Simulation summary

1L Sb2Te3/Ti(0001) interface / r²SCAN+rVV10 with HSE06 band edges (remark: the sheet didn't stay whole; this method failed a lab check: a barrier's change between two contacts, against spectra) / n-type SBH: -0.132 eV / p-type SBH: 0.866 eV
Al2O3(100) (β-gallia structure) covered by Ta(110) / r²SCAN+rVV10 with HSE06 band edges / n-type SBH: 2.12 eV
Mo(110) on Ta2O5(100) (B-type pentoxide structure) / r²SCAN+rVV10 with HSE06 band edges / n-type SBH: 1.03 eV
Pd3B/ZnO(10-10) Schottky junction / r²SCAN with HSE06 band edges (remark: this method failed its lab check) / n-type SBH: -0.01 eV / p-type SBH: 2.51 eV
In on diamond(110) / r²SCAN with HSE06 band edges (remark: this method failed its lab check) / n-type SBH: 4.00 eV / p-type SBH: 1.29 eV; vs expt.: In on C (diamond): Schottky barrier for holes 0.81 eV ((001) face, hydrogen-terminated surface, I-V)
Ta3B4/BAs(110) Schottky junction / r²SCAN with HSE06 band edges (remark: this method failed its lab check) / n-type SBH: 1.36 eV / p-type SBH: 0.40 eV
Fm-3m Pd(111) on R-3c TeO3(0001) / r²SCAN+rVV10 with HSE06 band edges (remark: this method failed a lab check: a barrier's change between two metals on one substrate) / n-type SBH: -0.06 eV / p-type SBH: 3.21 eV
TaPt2/Ge(100) Schottky junction / r²SCAN with HSE06 band edges (remark: this method failed its lab check) / n-type SBH: 0.48 eV / p-type SBH: 0.18 eV
TiS on 3C-SiC(001) / r²SCAN with HSE06 band edges (remark: this method failed its lab check) / n-type SBH: 0.07 eV / p-type SBH: 2.15 eV
1L WSe2/AuIn2(111) interface / r²SCAN+rVV10 with HSE06 band edges (remark: this method failed a lab check: a barrier's change between two contacts, against spectra) / n-type SBH: 0.76 eV / p-type SBH: 0.989 eV
I4/mmm WSi2(001) contact to P6_3mc ZnO(10-10) / r²SCAN+rVV10 with HSE06 band edges (remark: this method failed a lab check: a barrier's change between two metals on one substrate) / n-type SBH: -0.19 eV / p-type SBH: 2.72 eV
P4/mmm NbIr(101) contact to R-3 NaBiO3(0001) / r²SCAN+rVV10 with HSE06 band edges (remark: this method failed a lab check: a barrier's change between two metals on one substrate) / n-type SBH: -0.55 eV / p-type SBH: 3.18 eV
Pm-3m NbIr3(110) contact to F-43m BP(110) / r²SCAN+rVV10 with HSE06 band edges (remark: this method failed a lab check: a barrier's change between two metals on one substrate) / n-type SBH: 1.28 eV / p-type SBH: 0.68 eV
VNi3/InAs(110) Schottky junction / r²SCAN with HSE06 band edges (remark: this method failed its lab check) / n-type SBH: -0.48 eV / p-type SBH: 0.73 eV
LaPt5/GaSb(110) Schottky junction / r²SCAN with HSE06 band edges (remark: this method failed its lab check) / n-type SBH: 0.44 eV / p-type SBH: 0.10 eV
TiSi/N-terminated diamond(110) Schottky junction / r²SCAN with HSE06 band edges (remark: this method failed its lab check) / n-type SBH: 2.52 eV / p-type SBH: 2.78 eV
HfNi2Ga/6H-SiC(0001) Schottky junction / r²SCAN with HSE06 band edges (remark: this method failed its lab check) / n-type SBH: 0.82 eV / p-type SBH: 2.09 eV
YIr on AlGaN2(000-1) / r²SCAN with HSE06 band edges (remark: this method failed its lab check) / n-type SBH: 1.80 eV / p-type SBH: 2.39 eV
Pnma PtSi(100) contact to Cmcm CaSO4(100) / r²SCAN+rVV10 with HSE06 band edges (remark: this method failed a lab check: a barrier's change between two metals on one substrate) / n-type SBH: 3.65 eV / p-type SBH: 4.57 eV
I4_1md TaAs(103) contact to F-43m AlAs(110) / r²SCAN+rVV10 with HSE06 band edges (remark: this method failed a lab check: a barrier's change between two metals on one substrate) / n-type SBH: 0.87 eV / p-type SBH: 1.11 eV
P6_3/mmc Ti2GaC(0001) contact to P-4m2 Ga2AsP(100) [zincblende (110)] / r²SCAN+rVV10 with HSE06 band edges (remark: this method failed a lab check: a barrier's change between two metals on one substrate) / n-type SBH: 0.89 eV / p-type SBH: 0.87 eV
P6_3/mmc Pt2Si3(0001) contact to R-3m RbDyS2(0001) / r²SCAN+rVV10 with HSE06 band edges (remark: this method failed a lab check: a barrier's change between two metals on one substrate; 4f levels left out) / n-type SBH: 2.86 eV / p-type SBH: 0.28 eV
LiTaO3(10−10) (lithium niobate structure) covered by Tl(0001) / r²SCAN+rVV10 with HSE06 band edges / n-type SBH: 1.14 eV
Hf-terminated SrHfO3(101) (orthorhombic perovskite structure) covered by Li(110) / r²SCAN+rVV10 with HSE06 band edges / n-type SBH: 1.02 eV
TiCu/O-terminated diamond(110) Schottky junction / r²SCAN with HSE06 band edges (remark: this method failed its lab check) / n-type SBH: 2.91 eV / p-type SBH: 2.38 eV
SiO2(001) (α-cristobalite structure) covered by Rh(001) / r²SCAN+rVV10 with HSE06 band edges / n-type SBH: 3.81 eV
Zr2Ga/SiGe(110) Schottky junction / r²SCAN with HSE06 band edges (remark: this method failed its lab check) / n-type SBH: 0.49 eV / p-type SBH: 0.55 eV
Ni(001) on Al-ended LiAlO2(101) (γ-LiAlO2 structure) / r²SCAN+rVV10 with HSE06 band edges / n-type SBH: 3.24 eV
LiAlO2(100) (γ-LiAlO2 structure) covered by Os(0001) / r²SCAN+rVV10 with HSE06 band edges / n-type SBH: 2.78 eV
ZrO2(001) (baddeleyite structure) covered by Pt(001) / r²SCAN+rVV10 with HSE06 band edges / n-type SBH: 1.94 eV
amorphous Sc0.7Al0.3O1.5 on GaN / r²SCAN with hybrid band edges (remark: a learned potential made the glass; this method failed a lab check: barrier for electrons) / CBO (Sc0.7Al0.3O1.5 minus GaN): 1.896 eV
Rh2P/GaAs(100) Schottky junction / r²SCAN with HSE06 band edges (remark: this method failed its lab check) / n-type SBH: 0.55 eV / p-type SBH: 0.68 eV